Mo-substitutional Y in freestanding ML 2H-MoSe2 by r2SCAN+rVV10+SOC (remark: such values missed their lab check) -> E(+1/0) - E_VBM -0.29 eV, E_CBM - E(+1/0) 1.75 eV, ε(+1/0) − E_vac -5.77 eV
cubic boron monoarsenide, substitutional nitrogen impurity at the arsenic site by r2SCAN with HSE06 band edges -> E(0/−1) - E_VBM 1.64 eV, E_CBM - E(0/−1) 0.19 eV
a vacancy of Se beside a vacancy of Se in the same plane in free-standing monolayer 2H-WSe2 by rev-vdW-DF2 (remark: such values missed their lab check) -> E(0/−1) - E_VBM 1.32 eV, E_CBM - E(0/−1) 0.28 eV, ε(0/-1) − E_vac -3.99 eV, E(−1/−2) - E_VBM 2.07 eV, E_CBM - E(−1/−2) -0.47 eV, ε(-1/-2) − E_vac -3.25 eV
Ga_Te point defect in suspended monolayer GaTe by r2SCAN+rVV10 (remark: such values missed their lab check) -> E(+2/+1) - E_VBM -0.71 eV, E_CBM - E(+2/+1) 2.56 eV, ε(+2/+1) − E_vac -6.25 eV, E(+1/0) - E_VBM 0.11 eV, E_CBM - E(+1/0) 1.73 eV, ε(+1/0) − E_vac -5.42 eV
indium gallium zinc oxide (InGaZnO4) [P2/m, #10], substitutional iridium impurity at the gallium site, ordered cations, spin moment of 0 μB in the +2 charge state and 1 μB in the +1 charge state by DD-r2SCAN -> E(+2/+1) - E_VBM 1.76 eV, E_CBM - E(+2/+1) 2.33 eV
GeSi3 [P-4m2, #115], substitutional platinum impurity at the silicon site, ordered alloy, Wyckoff 1c, site NN: 4 Si, d_avg = 2.36 Å by r2SCAN with HSE06 band edges (remark: spin-orbit coupling matters here, and is left out; less sure for a partly filled d or f shell; this method missed its lab check) -> E(+1/0) - E_VBM 0.33 eV, E_CBM - E(+1/0) 0.59 eV, E(0/−1) - E_VBM 0.72 eV, E_CBM - E(0/−1) 0.21 eV
rhombohedral Bi2Te3 [R-3m], interstitial Cu by r2SCAN+rVV10 with HSE06 band edges + a hydrogenic model with r2SCAN's band mass (remark: a lower state may be missing; spin-orbit coupling matters here, and is left out; less sure for a partly filled d or f shell; this method missed its lab check) -> E(+1/0) - E_VBM 0.84 eV, E_CBM - E(+1/0) 0.00 eV
wurtzite gallium(III) nitride [P6_3mc, #186], substitutional silver impurity at the gallium site, M_tot = 1 μ_B at q = -1, M_tot = 0 μ_B at q = -2, metastable state at q = -1 by HSE06 -> E(−1/−2) - E_VBM 1.86 eV, E_CBM - E(−1/−2) 1.36 eV
zinc-blende aluminium arsenide, interstitial lithium atom by r2SCAN with HSE06 band edges + a hydrogenic model with r2SCAN's band mass (remark: a lower state may be missing) -> E(+1/0) - E_VBM 2.05 eV, E_CBM - E(+1/0) 0.04 eV
tetragonal BaTiO3 [P4mm], interstitial F by r2SCAN with HSE06 band edges (remark: the perfect host is probably unstable at 0 K; a lower state may be missing; the host's gap is unsure; the carriers probably lie mostly on the host's atoms; the guest may have taken a host atom's site) -> E(+2/+1) - E_VBM 0.73 eV, E_CBM - E(+2/+1) 2.57 eV
hafnium zirconate (HfZrO4) [P2_1, #4], interstitial arsenic atom, ordered alloy by HSE06 (remark: a lower state may be missing; an unsure finite-size correction; the host's gap may be too narrow; this method missed its lab check) -> E(+5/+3) - E_VBM 2.17 eV, E_CBM - E(+5/+3) 3.58 eV
monoclinic HfO2 [P21/c], W on Hf's site, net spin 2 μB at charge -2 and 1 μB at charge -3, in a metastable form at charge -3 by DD-r2SCAN (remark: one charge is never the lowest (negative U); the same atoms are lower as another defect) -> E(−2/−3) - E_VBM 6.30 eV, E_CBM - E(−2/−3) 0.28 eV
an extra Mg atom in organosilicate glass (SiCOH) with one methyl group to three Si, mean over cells' lowest sites by PBEsol on r2SCAN geometries (remark: not checked against measurements; the glass is a bond-switching model) -> E(+2/0) - E_VBM 2.98 eV
4H-SiC [P63mc], interstitial Si, in its lowest form at each charge by DD-r2SCAN (remark: not checked against measurements) -> E(+2/0) - E_VBM 2.49 eV, rate of change with pressure of E_T − E_V for the (+2/0) level 12 meV/GPa, ∂(E_CBM − ε(+2/0))/∂P -9 meV/GPa
diamond cubic elemental silicon [Fd-3m, #227], substitutional bromine dopant by DD-RSH-CAM -> E(+1/0) - E_VBM 0.90 eV, E_CBM - E(+1/0) 0.19 eV
β-Si3N4 [P63/m], C on N's site, on the N site with 3 Si neighbours at a mean 1.73 Å, net spin 0 μB at charge +1 and 1 μB at charge 0 by r2SCAN (remark: this method missed its lab check) -> E(+1/0) - E_VBM 0.31 eV, E_CBM - E(+1/0) 4.68 eV
AlSb [F-43m], interstitial N by HSE06 (remark: a lower state may be missing; spin-orbit coupling matters here, and is left out; this method missed its lab check) -> E(0/−1) - E_VBM 0.74 eV, E_CBM - E(0/−1) 1.01 eV, E(−1/−3) - E_VBM 1.06 eV, E_CBM - E(−1/−3) 0.70 eV
wurtzite AlN [P63mc], interstitial C, net spin 0 μB at charge +2 and 1 μB at charge +1, in a metastable form at charge +2 by r2SCAN (remark: this method missed its lab check) -> E(+2/+1) - E_VBM 1.48 eV, E_CBM - E(+2/+1) 3.43 eV
zinc-blende ZnS, substitutional antimony impurity at the sulfur site by HSE06 (remark: a charge may not be stable; the host's gap may be too narrow; not checked against measurements) -> E(+3/+2) - E_VBM 0.23 eV, E_CBM - E(+3/+2) 3.15 eV, E(+2/+1) - E_VBM 0.23 eV, E_CBM - E(+2/+1) 3.14 eV
periclase (magnesia), substitutional nitrogen impurity at the oxygen site adjacent to a substitutional fluorine impurity at the oxygen site, charge-state-specific ground-state geometry by DD-r2SCAN (remark: the pair may not be bound; not checked against measurements) -> E(+2/+1) - E_VBM 1.62 eV, rate of change with pressure of E_T − E_V for the (+2/+1) level -17 meV/GPa, ∂(E_CBM − ε(+2/+1))/∂P 82 meV/GPa
Al7BN8 [Cm, #8], substitutional yttrium impurity at the aluminum site, chemically ordered alloy, 4b site, 4 N neighbors, mean bond length 1.90 Å by HSE06 (remark: the carriers may be the host's own; the host's gap may be too narrow) -> E(+2/0) - E_VBM 1.21 eV, E_CBM - E(+2/0) 3.84 eV, E(0/−2) - E_VBM 4.47 eV, E_CBM - E(0/−2) 0.59 eV
tungstenite (tungsten disulphide) [P6_3/mmc, #194], interstitial cobalt atom by HSE06 (remark: a lower state may be missing; less sure for a partly filled d or f shell; this method missed its lab check) -> E(+1/0) - E_VBM 1.08 eV, E_CBM - E(+1/0) 0.51 eV, E(0/−1) - E_VBM 1.41 eV, E_CBM - E(0/−1) 0.18 eV
InAl7N8 [Cm], interstitial P, an ordered alloy by r2SCAN with HSE06 band edges (remark: a lower state may be missing; an unsure finite-size correction; the host's gap may be too narrow) -> E(+3/+1) - E_VBM 1.89 eV, E_CBM - E(+3/+1) 2.64 eV
nitrogen adatom on a free-standing trigonal-prismatic (2H) MoTe2 monolayer by HSE06 (remark: the same atoms are lower as another defect; such values missed their lab check) -> E(0/−1) - E_VBM 1.26 eV, E_CBM - E(0/−1) 0.31 eV, ε(0/-1) − E_vac -3.96 eV
added Co atom in a-TiO2, averaged over cells with only the lowest-energy site of each counted by DD-PBE0 on r2SCAN geometries (remark: not checked against measurements; a learned potential made the glass) -> E(+3/+2) - E_VBM 1.61 eV
zirconium oxide (ZrO2) [P4_2/nmc, #137], substitutional zinc impurity at the zirconium site by DD-RSH-CAM -> E(+1/0) - E_VBM 1.68 eV, E_CBM - E(+1/0) 4.98 eV, E(0/−2) - E_VBM 2.31 eV, E_CBM - E(0/−2) 4.36 eV
B on N's site beside a vacancy of N in free-standing monolayer h-BN by rev-vdW-DF2 (remark: such values missed their lab check) -> E(+1/0) - E_VBM 0.55 eV, ε(+1/0) − E_vac -5.42 eV, E(0/−1) - E_VBM 3.12 eV, ε(0/-1) − E_vac -2.86 eV
Mo-substitutional Ba in freestanding ML 2H-MoS2 by rev-vdW-DF2 (remark: the same atoms are lower as another defect; such values missed their lab check) -> E(+1/0) - E_VBM 0.12 eV, E_CBM - E(+1/0) 1.61 eV, ε(+1/0) − E_vac -6.04 eV, E(0/−1) - E_VBM 1.01 eV, E_CBM - E(0/−1) 0.72 eV, ε(0/-1) − E_vac -5.15 eV
ferroelectric LN, interstitial hydrogen atom by DD-RSH-CAM (remark: a lower state may be missing; the carriers may be the host's own; a charge may not be stable; not checked against measurements) -> E(0/−1) - E_VBM 5.75 eV, E_CBM - E(0/−1) 0.55 eV
alpha-Al2O3 [R-3c], interstitial Ru, in its lowest form at each charge by r2SCAN (remark: not checked against measurements) -> E(+2/+1) - E_VBM 4.57 eV, rate of change with pressure of E_T − E_V for the (+2/+1) level 4 meV/GPa, ∂(E_CBM − ε(+2/+1))/∂P 46 meV/GPa
B-tantalum(V) oxide [C2/c, #15], interstitial boron atom by r2SCAN with HSE06 band edges + a polaron self-interaction correction (remark: a lower state may be missing; the host's gap is unsure) -> E(+3/+2) - E_VBM 3.96 eV, E_CBM - E(+3/+2) 0.78 eV
zinc-blende gallium(III) arsenide [F-43m, #216], substitutional boron impurity at the arsenic site by r2SCAN with HSE06 band edges + a hydrogenic model with r2SCAN's band mass (remark: spin-orbit coupling matters here, and is left out) -> E(0/−1) - E_VBM 0.03 eV, E_CBM - E(0/−1) 1.33 eV, E(−1/−2) - E_VBM 0.12 eV, E_CBM - E(−1/−2) 1.24 eV; vs measured: GaAs (F-43m): defect level above the valence band = 78 meV (for B, acceptor, B on As site, 0/- transition), defect level above the valence band = 203 meV (for B, double acceptor, second level, B on As site), defect level above the valence band = 203 meV, or 0.203 eV (for B, acceptor, B on As site, -/2- transition)